Computed values

| crystal | system | theory | remark | result |
|---|---|---|---|---|
| O adatom on Ru(0001) already carrying 7.9 CO species/nm² | 1.02 nm² cell | rev-vdW-DF2 | - | net Bader charge on the adsorbate -0.84 e; work function change on adsorption 0.26 eV; highest harmonic wavenumber of the adsorbate 467 cm-1 |
| CH2CCH adsorbed on W(110) | - | rev-vdW-DF2 | - | net Bader charge on the adsorbate -1.36 e; work function change on adsorption (one adsorbate per 1.14 nm²) -0.29 eV; highest harmonic wavenumber of the adsorbate 3068 cm-1 |
| Hf(MeCp)2Me(OMe) adsorbed on α-cristobalite SiO2(101) with 2.4 OSiMe3 and 2.4 OH per nm² | coverage 0.61 per nm², intact | r2SCAN+rVV10 | one of several forms of this termination | net Bader charge on the adsorbate 0.00 e; vacuum level shift on adsorption 0.16 eV |
| atomic Br adsorbed on Mo(110) precovered with 3.6 Br per nm² | 1.12 nm² cell | rev-vdW-DF2 | - | net Bader charge on the adsorbate -0.51 e; work function change on adsorption -0.01 eV; highest harmonic wavenumber of the adsorbate 160 cm-1 |
| Ti(CH$_3$CH(CH$_3$)O)3 adsorbate on the Al-terminated Al$_3$Ti(110) slab | - | rev-vdW-DF2 | - | net Bader charge on the adsorbate -0.66 e; work function change on adsorption (one adsorbate per 1.87 nm²) -0.89 eV; highest harmonic wavenumber of the adsorbate 3019 cm-1 |
| F2 adsorbed on amorphous Al2O3 with 7.2 OH per nm² | coverage 0.90 per nm², intact | r2SCAN+rVV10 | one small patch, and a learned potential made the glass; the surface is metastable, as it has a lower form; at best metastable, as a reacted form is lower in r2SCAN+rVV10 | net Bader charge on the adsorbate -0.42 e; vacuum level shift on adsorption 0.70 eV |
| Cl2 adsorbed on a free monolayer of h-BN | coverage 0.74 per nm², intact | r2SCAN+rVV10 | - | net Bader charge on the adsorbate -0.07 e; vacuum level shift on adsorption 0.23 eV |
| MgCp2 adsorbed on bare NiSi(010), in the setting Pnma, whose b is the shortest axis | coverage 0.89 per nm², intact | r2SCAN+rVV10 | partly dissociated, with a bond stretched by over 18%; the thin slab distorts; the surface is metastable, as it has a lower form; at best metastable, as a reacted form is lower in r2SCAN+rVV10 | net Bader charge on the adsorbate 0.09 e; work function change on adsorption -0.60 eV |
| atomic Cl adsorbed on fluorinated MgO(111), with 13.1 bridging F per nm² | coverage 1.09 per nm² | r2SCAN+rVV10 | - | net Bader charge on the adsorbate -0.03 e; vacuum level shift on adsorption 0.15 eV; magnitude of the adsorbate's Hirshfeld spin moment 0.94 μB |
| atomic Cl adsorbed on fluorinated wurtzite ZnO(0001), with 5.6 bridging F per nm² | coverage 0.92 per nm² | r2SCAN+rVV10 | a self-trapped state could be lower; the gap nearly closes, so it's sensitive to the cell and method; the slab has an unscreened polarization field; a bond of the surface opens | net Bader charge on the adsorbate -0.62 e; vacuum level shift on adsorption 0.52 eV; magnitude of the adsorbate's Hirshfeld spin moment 0.00 μB |
| Si-terminated C49-TiSi$_2$(021) slab (cell edges a < c < b) with adsorbed Ti(CH$_3$)Cl$_2$ | - | rev-vdW-DF2 | the surface itself rearranges | net Bader charge on the adsorbate -0.54 e; work function change on adsorption (one adsorbate per 1.36 nm²) 0.06 eV; highest harmonic wavenumber of the adsorbate 3014 cm-1 |
| CH2CCHC(CH2)O adsorbed on Sc/Si-terminated ScSi(010) (axes c < a < b) | - | rev-vdW-DF2 | - | net Bader charge on the adsorbate -1.91 e; work function change on adsorption (one adsorbate per 1.16 nm²) 0.67 eV; highest harmonic wavenumber of the adsorbate 3110 cm-1 |
| MoH2(cyclo[CCHCHCHCH])Cp adsorbed on Mo/N-terminated β-Mo2N(001) | - | rev-vdW-DF2 | - | net Bader charge on the adsorbate -1.19 e; work function change on adsorption (one adsorbate per 1.62 nm²) -0.38 eV; highest harmonic wavenumber of the adsorbate 3162 cm-1 |
| EtNH2 adsorbed on bare Ge(100), with buckled dimers (p(2×2)) | coverage 0.78 per nm², intact | r2SCAN+rVV10 | - | net Bader charge on the adsorbate 0.14 e; vacuum level shift on adsorption -0.85 eV |
| SiH3(NMe2) adsorbed on hydroxylated monoclinic ZrO2(-111), with 4.5 bridging OH per nm² | coverage 0.75 per nm², intact | r2SCAN+rVV10 | a bond of the surface opens | net Bader charge on the adsorbate 0.27 e; vacuum level shift on adsorption -0.02 eV |
| RuO$_3$(OH) adsorbed on the Al-terminated RuAl(100) surface | - | rev-vdW-DF2 | - | net Bader charge on the adsorbate -3.20 e; work function change on adsorption (one adsorbate per 1.07 nm²) 1.33 eV; highest harmonic wavenumber of the adsorbate 3666 cm-1 |